| Crystal | Symmetry | Method | Shear elastic modulus [GPa] | Young's modulus of elasticity [GPa] |
|---|---|---|---|---|
| LiBO2 | I-42d | r2SCAN | 120 | 292 |
| O9V4 | #12 | r2SCAN+U | 35 | 92 |
| zircon-type GdO4V | - | r2SCAN | 49 | 130 |
| GaIrSc | #62 | r2SCAN | 36 | 101 |
| BaLaPd2 | #57 | r2SCAN | 15 | 41 |
| Cd14GeTe16 | #25 | r2SCAN+rVV10 | 13 | 35 |
| N8Sc3Ti4W | #8 | r2SCAN | 167 | 414 |
| InMn2N | #194 | PBEsol | 86 | 220 |
| AlNiPt2 | #123 | r2SCAN+rVV10 | 112 | 290 |
| CuMo2NbSe6 | #36 | r2SCAN+rVV10 | 40 | 102 |
| MnN3Ti2 | #164 | r2SCAN | 144 | 358 |
| Pd5Te | #12 | r2SCAN | 25 | 72 |
| Al7Ti | #225 | r2SCAN | 32 | 87 |
| CsIn2Sc3Se6 | #2 | r2SCAN | 15 | 38 |
| AlCsO8W2 | #164 | r2SCAN+rVV10 | 30 | 73 |
| Co6O7 | #166 | r2SCAN+U+rVV10 | 65 | 166 |